We ran r2SCAN meta-GGA on recoil-free γ-ray resonance absorption by antimony-121 in orthorhombic Ag2Au3Sb (#65) and found that its isomer shift against InSb (Sb) is -2.52 mm/s, its quadrupole coupling (Sb) is 2.59 mm/s, its field gradient Vzz (Sb) is -5.90 ×10²¹ V/m² and its field gradient's asymmetry (Sb) is 0.08.

When the 121Sb Mössbauer spectrum of Au2BiSb (Pmmn) is calculated with r2SCAN+rVV10, the isomer shift against InSb (Sb) is -2.41 mm/s, the quadrupole coupling (Sb) is 1.36 mm/s, the field gradient Vzz (Sb) is -3.11 ×10²¹ V/m² and the field gradient's asymmetry (Sb) is 0.00.

When recoil-free γ-ray resonance absorption by antimony-121 in cubic Ru2CrSb (#225) is calculated with r2SCAN meta-GGA, the isomer shift against InSb (Sb) is 3.60 mm/s, the quadrupole coupling (Sb) is -1.16 mm/s, the field gradient Vzz (Sb) is 2.65 ×10²¹ V/m² and the field gradient's asymmetry (Sb) is 0.00.

When the 121Sb Mössbauer spectrum of LuSbI6 (C2) is calculated with r2SCAN+rVV10, the isomer shift against InSb (Sb) is -8.46 mm/s, the quadrupole coupling (Sb) is 0.56 mm/s, the field gradient Vzz (Sb) is -1.28 ×10²¹ V/m² and the field gradient's asymmetry (Sb) is 0.20.

We ran r2SCAN meta-GGA on the 121Sb Mössbauer spectrum of AgBe4SbO7 (P63mc) and found that its isomer shift against InSb (Sb) is 8.77 mm/s, its quadrupole coupling (Sb) is 0.11 mm/s, its field gradient Vzz (Sb) is -0.24 ×10²¹ V/m² and its field gradient's asymmetry (Sb) is 0.00.

When recoil-free γ-ray resonance absorption by antimony-121 in orthorhombic ordered Ni2Sb0.5As0.5 (#74) is calculated with r2SCAN meta-GGA, the isomer shift against InSb (Sb) is 0.94 mm/s, the quadrupole coupling (Sb) is -7.57 mm/s, the field gradient Vzz (Sb) is 17.3 ×10²¹ V/m² and the field gradient's asymmetry (Sb) is 0.49.

When recoil-free γ-ray resonance absorption by antimony-121 in rhombohedral Cu3Mg2SbO6 (#167) is calculated with r2SCAN meta-GGA, the isomer shift against InSb (Sb) is 7.34 mm/s, the quadrupole coupling (Sb) is -2.12 mm/s, the field gradient Vzz (Sb) is 4.83 ×10²¹ V/m² and the field gradient's asymmetry (Sb) is 0.00.

We ran r2SCAN+rVV10 on recoil-free γ-ray resonance absorption by antimony-121 in orthorhombic Sr3Sb (#62) and found that its isomer shift against InSb (Sb) is 1.06 mm/s, its quadrupole coupling (Sb) is 3.53 mm/s, its field gradient Vzz (Sb) is -8.06 ×10²¹ V/m² and its field gradient's asymmetry (Sb) is 0.03.

We ran r2SCAN meta-GGA on recoil-free γ-ray resonance absorption by antimony-121 in trigonal Ba3CrSb2O9 (#164) and found that its isomer shift against InSb (Sb) is 3.56 mm/s, its quadrupole coupling (Sb) is 0.61 mm/s, its field gradient Vzz (Sb) is -1.38 ×10²¹ V/m² and its field gradient's asymmetry (Sb) is 0.00.

When the 121Sb Mössbauer spectrum of SbNSe (P21/c) is calculated with r2SCAN+rVV10, the isomer shift against InSb (Sb) is -3.75 mm/s, the quadrupole coupling (Sb) is 12.14 mm/s, the field gradient Vzz (Sb) is -27.7 ×10²¹ V/m² and the field gradient's asymmetry (Sb) is 0.62.

When recoil-free γ-ray resonance absorption by antimony-121 in monoclinic Sr4SbAsBr2 (#10) is calculated with r2SCAN+rVV10, the isomer shift against InSb (Sb) is 1.56 mm/s, the quadrupole coupling (Sb) is -2.83 mm/s, the field gradient Vzz (Sb) is 6.45 ×10²¹ V/m² and the field gradient's asymmetry (Sb) is 0.45.

We ran r2SCAN meta-GGA on recoil-free γ-ray resonance absorption by antimony-121 in tetragonal Ag6GaSb (#123) and found that its isomer shift against InSb (Sb) is -1.29 mm/s, its quadrupole coupling (Sb) is -1.51 mm/s, its field gradient Vzz (Sb) is 3.45 ×10²¹ V/m² and its field gradient's asymmetry (Sb) is 0.00.

When recoil-free γ-ray resonance absorption by antimony-121 in hexagonal Sr2Zn2Sb2O (#194) is calculated with r2SCAN meta-GGA, the isomer shift against InSb (Sb) is 1.55 mm/s, the quadrupole coupling (Sb) is 6.01 mm/s, the field gradient Vzz (Sb) is -13.7 ×10²¹ V/m² and the field gradient's asymmetry (Sb) is 0.00.

When the 121Sb Mössbauer spectrum of rhombohedral Sb (R-3m) is calculated with r2SCAN+rVV10, the isomer shift against InSb (Sb) is -2.62 mm/s, the quadrupole coupling (Sb) is 2.61 mm/s, the field gradient Vzz (Sb) is -5.95 ×10²¹ V/m² and the field gradient's asymmetry (Sb) is 0.00.

We ran r2SCAN meta-GGA on recoil-free γ-ray resonance absorption by antimony-121 in monoclinic Pt8Cu2Sb (#12) and found that its isomer shift against InSb (Sb) is 2.20 mm/s, its quadrupole coupling (Sb) is 2.95 mm/s, its field gradient Vzz (Sb) is -6.73 ×10²¹ V/m² and its field gradient's asymmetry (Sb) is 0.50.

We ran r2SCAN meta-GGA on the 121Sb Mössbauer spectrum of Mg6Pd5Sb (Immm) and found that its isomer shift against InSb (Sb) is -0.33 mm/s, its quadrupole coupling (Sb) is -3.36 mm/s, its field gradient Vzz (Sb) is 7.66 ×10²¹ V/m² and its field gradient's asymmetry (Sb) is 0.47.